Calculated properties

Compound  Space group  System  Method  Result
Ti2RhPtAl2  P-6m2, No. 187  -  DFT-LDA  electronic density of states near the Fermi level (within about 0.2 eV) 0.520 states/eV per atom
kotulskite (PdTe)  -  +1.2% uniaxial strain along [1-100]  HSE06 hybrid DFT  electronic density of states near the Fermi level (within about 0.2 eV) 0.389 states/eV per atom; mean carrier speed at the Fermi energy 6.796 10⁵ m/s; elastic strain energy 0.209 meV atom⁻¹; axial stress under uniaxial loading (tensile positive) 0.391 GPa
SrAuP  P-6m2  -  DFT (PBEsol)  electronic density of states near the Fermi level (within about 0.2 eV) 0.216 states/eV per atom; VRH shear modulus G 40.09 GPa; Hill-averaged Young's modulus 101.6 GPa; elastic stiffness coefficient c11 158.8 GPa; elastic stiffness coefficient c12 62.70 GPa; elastic stiffness coefficient c13 39.33 GPa
TiWAl  I4mm, No. 107  -  MS0  electronic density of states near the Fermi level (within about 0.2 eV) 1.030 states/eV per atom; mean carrier speed at the Fermi energy 2.397 10⁵ m/s